At the rev-vdW-DF2 level, the H in-diffusion saddle point at the (100)-oriented Rh surface (1.7 hydrogen atoms nm⁻², on the path linking the energetically preferred shallow (≤ 2.15 Å) and deeper (2.15–4.3 Å) subsurface positions) shows a H height above the topmost atoms of the clean surface of -2.45 Å, a d_min(H–Rh) of 1.67 Å and an AIM atomic charge q_H of -0.10 e.
At the rev-vdW-DF2 level, atomic H on the stepped Mo(321) surface (H coverage 10.8 atoms/nm² (6 per cell), most weakly bound adatom at its most stable site, the rest staying adsorbed) shows a H height above the topmost atoms of the clean surface of 0.04 Å, a d_min(H–Mo) of 1.93 Å, a d(H–H) to the nearest other atom of the adlayer of 2.73 Å and an AIM atomic charge q_H of -0.42 e.
At the rev-vdW-DF2 level, H in place of one Si atom in the top plane of the Si-terminated tetragonal WSi2(112) surface (H sits at the side of the vacancy, whose formation is included) shows a H height above the topmost atoms of the clean surface of 0.22 Å, a H offset from the lattice site of 1.30 Å, a d_min(H–W) of 1.75 Å, an AIM atomic charge q_H of -0.30 e and a largest atomic displacement in the host lattice of 0.30 Å.
According to rev-vdW-DF2, the H in-diffusion saddle point at the (111)-oriented Ir surface (the most weakly bound atom of an adsorbed layer of 15.5 H atoms/nm² (9 per cell), with the others left on the surface, between its most stable site up to 2.15 Å deep and that 2.15 to 4.3 Å deep) has a H height above the topmost atoms of the clean surface of -2.17 Å, a d_min(H–Ir) of 1.70 Å, a d(H–H) to the nearest other atom of the adlayer of 3.55 Å and an AIM atomic charge q_H of -0.12 e.
According to rev-vdW-DF2, subsurface interstitial H under the Al-terminated RuAl(100) surface (1.4 H atoms/nm², most stable site 2.15 to 4.3 Å deep) has a H height above the topmost atoms of the clean surface of -3.65 Å, a d_min(H–Ru) of 1.68 Å, a d_min(H–Al) of 1.84 Å and an AIM atomic charge q_H of -0.52 e.
At the rev-vdW-DF2 level, atomic H on the stepped Ru(10-15) surface (1.0 H/nm², most stable site) shows a H height above the topmost atoms of the clean surface of 1.05 Å, a d_min(H–Ru) of 1.81 Å and an AIM atomic charge q_H of -0.26 e.
At the rev-vdW-DF2 level, the transition state for diffusion of H into the Cu(110) surface (1.8 H atoms/nm², between its most stable site on the surface and that up to 2.15 Å deep) shows a H height above the topmost atoms of the clean surface of -1.59 Å, a d_min(H–Cu) of 1.62 Å and an AIM atomic charge q_H of -0.21 e.
According to rev-vdW-DF2, hydrogen incorporated at one Al lattice site 1.1 Å beneath the Al3Ta(110) surface (Al-terminated) (H sits at the side of the vacancy, whose formation is included) has a H height above the topmost atoms of the clean surface of -0.17 Å, a H offset from the lattice site of 1.47 Å, a d_min(H–Ta) of 1.89 Å, a d_min(H–Al) of 2.04 Å, an AIM atomic charge q_H of -0.67 e and a largest atomic displacement in the host lattice of 0.15 Å.
According to rev-vdW-DF2, the transition state for H diffusion into Al-terminated Al3Ti(110) (1.4 H/nm², most stable surface site ↔ most stable subsurface site within the top 2.15 Å) has a H height above the topmost atoms of the clean surface of -1.73 Å, a d_min(H–Al) of 1.79 Å, a d_min(H–Ti) of 1.82 Å and an AIM atomic charge q_H of -1.05 e.
According to rev-vdW-DF2, the H in-diffusion saddle point at the (111)-oriented Pd surface (1.7 hydrogen atoms nm⁻², on the path linking the energetically preferred shallow (≤ 2.15 Å) and deeper (2.15–4.3 Å) subsurface positions) has a H height above the topmost atoms of the clean surface of -2.17 Å, a d_min(H–Pd) of 1.69 Å and an AIM atomic charge q_H of -0.01 e.